Compound  Case  Theory  Remark  Result
CH3-passivated Si(111) with one CH3 per outermost Si atom  etch step (*Si)3Si(CH3) + H2O(g) + H2O(g) → (*Si)3Si(OH) + CH4(g) + H2O(g) (H2O replacing CH3, with a second H2O as the proton's relay), 1.15 nm² cell  HSE06-D3(BJ)//r2SCAN+rVV10  its k-points omit Γ, so the gap may be too wide  calculated thin-slab bandgap (before the etch step, surface states included) 1.81 eV; pre-reaction highest occupied energy level of the slab with respect to vacuum -4.37 eV; lowest unoccupied level of the slab relative to the vacuum level before reaction -2.56 eV; calculated transition-state bandgap of the thin slab with surface states 1.78 eV; calculated HOMO–LUMO gap of the thin slab after the step (including surface states, any gaseous product removed) 1.80 eV; E_HOMO of the reacted slab (E_vac = 0, any gas product removed) -4.41 eV
amorphous SiO2 with 2.1 OSiMe3 and 2.1 OH per nm²  etch step (*O)3Si(OH) + HCl(g) → (*O)2SiCl(OH) + *OH (HCl breaking the Si-O back bond), at the Si that starts bonded to O at 1.61, O at 1.61, O at 1.62 and O at 1.65 Å, whose 1.65 Å bond breaks, 1.45 nm² cell  HSE06-D3(BJ)//r2SCAN+rVV10  one patch of a glass that a learned potential made; one site of one small amorphous model; the reference surface relaxed to a lower form  calculated thin-slab bandgap (before the etch step, surface states included) 6.57 eV; pre-reaction highest occupied energy level of the slab with respect to vacuum -7.62 eV; lowest unoccupied level of the slab relative to the vacuum level before reaction -1.05 eV; calculated transition-state bandgap of the thin slab with surface states 6.44 eV; calculated HOMO–LUMO gap of the thin slab with the reaction products adsorbed, including surface states 6.59 eV